Simulation summary

Crystal  Symmetry  Functional  Remark  Result
RbSrVBr<sub>6</sub>  No. 163  r²SCAN+U+rVV10  -  average spin moment per V atom including induced moments 2 Bohr magnetons
Zn<sub>2</sub>Fe(PO<sub>4</sub>)<sub>2</sub>  No. 2  r²SCAN+U  -  average spin moment per Fe atom including induced moments 4 Bohr magnetons
Ag<sub>2</sub>NiF<sub>8</sub>  No. 14  r²SCAN+U  -  average spin moment per Ni atom including induced moments 2 Bohr magnetons
Mn<sub>3</sub>PSe<sub>8</sub>  No. 166  r²SCAN+rVV10  Some of its fitted couplings may be false, so none of these values can be relied on  average spin moment per Mn atom including induced moments 2.7 Bohr magnetons
Ba<sub>2</sub>AcRhO<sub>6</sub>  No. 12  r2SCAN meta-GGA  -  average spin moment per Rh atom including induced moments 1.99 Bohr magnetons
TiCoNi  No. 164  r2SCAN meta-GGA  -  average spin moment per Co atom including induced moments 1.16 Bohr magnetons
brannerite-type MnV<sub>2</sub>O<sub>6</sub>  No. 12  r²SCAN+U  -  average spin moment per Mn atom including induced moments 5 Bohr magnetons
Fr<sub>3</sub>Co<sub>2</sub>Br<sub>8</sub>  No. 166  r2SCAN meta-GGA  -  average spin moment per Co atom including induced moments 3.49 Bohr magnetons
CoGa<sub>2</sub>I<sub>8</sub>  No. 12  r²SCAN+U+rVV10  -  average spin moment per Co atom including induced moments 3 Bohr magnetons
trirutile-type Li2MoF6  P42/mnm  r²SCAN+U  -  average spin moment per Mo atom including induced moments 2 Bohr magnetons
La<sub>2</sub>Mn<sub>2</sub>Ge<sub>2</sub>N  No. 12  r2SCAN meta-GGA  With all its spins parallel, the crystal lies 152 meV per spin above this order in r2SCAN, which is far more than in the model. So its spins don't follow the model, and none of these values can be relied on  average spin moment per Mn atom including induced moments 3.54 Bohr magnetons
Cu(HSeO3)2·2H2O  P21/c  r²SCAN+U+rVV10  -  average spin moment per Cu atom including induced moments 1 Bohr magnetons
Ti2SnTaO8  Cmmm  r²SCAN+U  -  average spin moment per Ti atom including induced moments 0.50 Bohr magnetons
Mg2FeMoO6  P1  r²SCAN+U  Some of its fitted couplings may be false, so none of these values can be relied on  average spin moment per Fe atom including induced moments 4 Bohr magnetons
NiInIO<sub>6</sub>  No. 102  r2SCAN meta-GGA  -  average spin moment per Ni atom including induced moments 2 Bohr magnetons
Sr2MnMoO6  C2/c  r²SCAN+U  -  average spin moment per Mn atom including induced moments 5 Bohr magnetons
Ra<sub>3</sub>Tc<sub>2</sub>O<sub>7</sub>  No. 139  r2SCAN meta-GGA  -  average spin moment per Tc atom including induced moments 2.64 Bohr magnetons
Co<sub>2</sub>Te<sub>5</sub>  No. 15  r2SCAN meta-GGA  -  average spin moment per Co atom including induced moments 0.48 Bohr magnetons
KGdThTe<sub>6</sub>  No. 38  r²SCAN+rVV10  -  average spin moment per Gd atom including induced moments 7 Bohr magnetons
NdNiB<sub>5</sub>O<sub>10</sub>  No. 14  r²SCAN+U  -  average spin moment per Ni atom including induced moments 2 Bohr magnetons
Li<sub>2</sub>NiP<sub>2</sub>S<sub>6</sub>  No. 149  r2SCAN meta-GGA  -  average spin moment per Ni atom including induced moments 2 Bohr magnetons
YCoZn  No. 62  r2SCAN meta-GGA  -  average spin moment per Co atom including induced moments 0.90 Bohr magnetons
RbFeCl3·2H2O  Pcca, No. 54  r²SCAN+U  -  average spin moment per Fe atom including induced moments 4 Bohr magnetons
NiRhIO<sub>6</sub>  No. 163  r2SCAN meta-GGA  -  average spin moment per Ni atom including induced moments 2 Bohr magnetons